methylated amorphous SiO2 as a model for SiOCH, with 2.8 Si–CH3 nm⁻² and 1.4 OH nm⁻², reaction [C2H3O2]* + Ru(dmbd)(CO)3 → [C2H3O2]Ru(dmbd)(CO)2* + CO (Ru(dmbd)(CO)3 = tricarbonyl(2,3-dimethylbutadiene)ruthenium) at a full inhibitor layer of acetic acid (bound by AcOH + OH* → C2H3O2* + H2O; 0.7 per nm²), 1.45 nm² slab cell, gas phase at 10 Pa by transition-state theory on ωB97M-V//r2SCAN+rVV10 (remark: not checked against measurements; from a constrained structure, not a true saddle; one patch of a glass that a learned potential made; the slab may have a lower form; with estimated vibrations) -> log10 of the rate constant of the reaction from the adsorbed state in s⁻¹ (250 °C) -5.6
amorphous ternary oxide containing indium and gallium in a mole ratio of 2 to 1, Ga atom (bonded to 4 O at 1.83 to 1.88 Å), quenched, defect-free, sample ID 1 by r2SCAN with semicore states (remark: such values missed their lab check; a learned potential made the glass; the sign means little, as η is near 1) -> quadrupole coupling C_Q of ⁷¹Ga -10.2 MHz
bare Pt(111), tricarbonyl(1,3-cyclohexadiene)ruthenium adsorbed, 1.07 nm² cell, gas at 10 Pa by transition-state theory on r2SCAN+rVV10 (remark: its electronic state is in doubt; the adsorbed molecule has a nearly broken bond) -> log10 of the equilibrium fractional coverage by the intact molecule, ignoring reactions (250 °C) 0.0
decomposition of C2H5* into CH3* + CH2* on the Si-terminated (021) facet of TiSi2 in the C49 structure (cell axes a < c < b) by rev-vdW-DF2 -> C-C distance in the transition state (breaking bond) 2.09 Å, magnitude of the transition state's imaginary frequency (rigid slab) 609 cm-1, net Bader charge on the adsorbate in the transition state -0.96 e, zero-point correction to the forward barrier -0.14 eV
single gas-phase pair of neutral K and Cu atoms, zero of energy at infinitely separated atoms, lowest electronic state obtained by scalar-relativistic MP2 (remark: not checked against measurements) -> interaction energy (1.1 Å apart) 46.03 eV, interaction energy (1.2 Å apart) 29.25 eV, interaction energy (1.3 Å apart) 18.41 eV, interaction energy (1.4 Å apart) 11.55 eV, interaction energy (1.5 Å apart) 7.250 eV, interaction energy (1.6 Å apart) 4.542 eV
AlH2(CH3)(a) → AlH(CH3)(a) + H(a) on the Al-terminated (110) face of Al3Ti by harmonic transition-state theory on r2SCAN+rVV10//rev-vdW-DF2 (remark: the same calculation in rev-vdW-DF2 missed its lab check on barriers) -> log10 of the forward rate constant in s⁻¹ (200 °C) 9.5, log10 of the forward rate constant in s⁻¹ (300 °C) 10.3, log10 of the forward rate constant in s⁻¹ (400 °C) 10.8, log10 of the backward rate constant in s⁻¹ (300 °C, per site at unit coverages) 10.4, log10 of the reaction probability per collision from the gas (300 °C) 0.0
Al2Ba (Fd-3m, no. 227), geometry optimized at the r²SCAN level by HSE06 + Boltzmann transport with a constant mean free path (remark: not checked against measurements) -> transverse orbital magnetoresistance Δρ/ρ (averaged over three axes, with field times mean free path at 100 T nm) 1.2 %, transverse orbital magnetoresistance Δρ/ρ (averaged over three axes, with field times mean free path at 1000 T nm) 41 %, longitudinal orbital magnetoresistance Δρ/ρ (averaged over three axes, with field times mean free path at 100 T nm) 0.45 %, longitudinal orbital magnetoresistance Δρ/ρ (averaged over three axes, with field times mean free path at 1000 T nm) 7.1 %
HF adsorbed on the Ir(211) surface precovered with 12.8 × 10^14 F atoms/cm², 1.09 nm² surface supercell by optB88-vdW//rev-vdW-DF2 (remark: the same calculation in rev-vdW-DF2 missed its lab check on clean surfaces; the layer rearranges into a higher form than its reference, and a lower one may exist; an adsorbed state may be short-lived) -> adsorption energy (negative if bound) -0.33 eV